First-principles data

[HSE] C2 Fe4 Ge1 Sc2 Si1 (Amm2, No. 38): near-Fermi-level density of states (DOS, window half-width ≈ 0.4 eV) = 0.441 states/eV per atom, mixing energy relative to ScFe2SiC and ScFe2GeC in the Cmcm structure = 163.2 meV atom⁻¹
[r²SCAN] Ta1 Ti1 W4 (Cmmm, No. 65), Hf at the Ti position, 1 of 6 replaced: near-Fermi-level density of states (DOS, window half-width ≈ 0.4 eV) = 0.680 states/eV per atom
[GGA-PBEsol] Fe2 Pd1 Pt1 Te8 (C2/m, No. 12): near-Fermi-level density of states (DOS, window half-width ≈ 0.4 eV) = 0.709 states/eV per atom, DOS spin polarization near EF = -31.80 %, maximum spin magnetic moment on a single atom = 0.744 Bohr magnetons, mixing energy relative to FePdTe4 and FePtTe4 in the P2/m structure = 0.928 meV atom⁻¹
[rev-vdW-DF2] Ti1 V5 W2 (I4/mmm, No. 139): near-Fermi-level density of states (DOS, window half-width ≈ 0.4 eV) = 1.416 states/eV per atom